DFT results

tetragonal AlIn<sub>2</sub>As<sub>3</sub> [I-4m2], As antisite on the In site; r2SCAN+rVV10 with HSE06 band edges; unpaired electrons (charge +2): 0.00; unpaired electrons (charge +1): 1; unpaired electrons (charge 0): 0.00
orthorhombic CZGS, Zn antisite on the Ge site; r2SCAN with HSE06 band edges; unpaired electrons (charge 0): 0.00; unpaired electrons (charge -1): 1; unpaired electrons (charge -2): 0.00
Sr7Zr(BO3)6 [R-3], Al on Zr's site; r2SCAN with HSE06 band edges (remark: further charges may be stable); unpaired electrons (charge 0): 1; unpaired electrons (charge -1): 0.00
Mg2Al2Se5 [P-3m1], Mn on Mg's site; r2SCAN+rVV10 with HSE06 band edges; unpaired electrons (charge +2): 3; unpaired electrons (charge +1): 4; unpaired electrons (charge 0): 5
α-yttrium sulfide fluoride [P4/nmm], Y monovacancy; r2SCAN with HSE06 band edges (remark: further charges may be stable); unpaired electrons (charge +1): 0.00; unpaired electrons (charge -1): 0.00; unpaired electrons (charge -2): 1; unpaired electrons (charge -3): 0.00
monoclinic CdCu<sub>2</sub>GeTeSe<sub>3</sub> [Cm], Sb on the Ge site; r2SCAN+rVV10 with HSE06 band edges; unpaired electrons (charge +1): 0.00; unpaired electrons (charge 0): 1
orthorhombic SnLa<sub>2</sub>S<sub>5</sub> [Pbam], Sn antisite on the S site, on the 4g position, fractional coordinates 0.19, 0.07, 0; r2SCAN with HSE06 band edges (remark: further charges may be stable); unpaired electrons (charge +4): 0.00; unpaired electrons (charge +3): 1; unpaired electrons (charge +2): 0.00; unpaired electrons (charge 0): 0.00
AgSnO(PO4) [C2/c], Sn_{Ag}; r2SCAN with HSE06 band edges (remark: further charges may be stable); unpaired electrons (charge +1): 0.00; unpaired electrons (charge 0): 1
orthorhombic SbP<sub>5</sub>O<sub>14</sub> [Pnma], Mg on the Sb site; r2SCAN with HSE06 band edges (remark: further charges may be stable); unpaired electrons (charge 0): 1; unpaired electrons (charge -1): 0.00
tetragonal Zr<sub>3</sub>Ba<sub>4</sub>O<sub>10</sub> [I4/mmm], Ba self-interstitial; r2SCAN with HSE06 band edges (remark: further charges may be stable); unpaired electrons (charge +2): 0.00; unpaired electrons (charge +1): 1
chalcopyrite SnMgP<sub>2</sub>, Sn antisite on the P site; r2SCAN with HSE06 band edges; unpaired electrons (charge 0): 1; unpaired electrons (charge -1): 0.00
Ca6GaN5 [P63/mcm], C on N's site, site 6g at 0.7 0 0.25; r2SCAN with HSE06 band edges; unpaired electrons (charge +1): 2; unpaired electrons (charge 0): 1; unpaired electrons (charge -1): 0.00
SrThBr6 [Pmma], Sr on Th's site; r2SCAN+rVV10 with HSE06 band edges (remark: further charges may be stable); unpaired electrons (charge -1): 1; unpaired electrons (charge -2): 0.00
MgTa2Ir3Sb3 [Cc], Se on Sb's site, site 4a at 0.27 0.42 0.75; r2SCAN with HSE06 band edges; unpaired electrons (charge +1): 0.00; unpaired electrons (charge 0): 1
tetragonal vanadium oxyphosphate [P4/n], vanadium self-interstitial; r2SCAN+rVV10 with HSE06 band edges (remark: further charges may be stable); unpaired electrons (charge +5): 0.00; unpaired electrons (charge +4): 1; unpaired electrons (charge +3): 2; unpaired electrons (charge +2): 3; unpaired electrons (charge +1): 4
triclinic Rb<sub>4</sub>Th<sub>2</sub>P<sub>6</sub>Se<sub>18</sub> [P-1], N on the Se site, 2i site at (0.11, 0.27, 0.83); r2SCAN+rVV10 with HSE06 band edges; unpaired electrons (charge +1): 0.00; unpaired electrons (charge 0): 1; unpaired electrons (charge -1): 0.00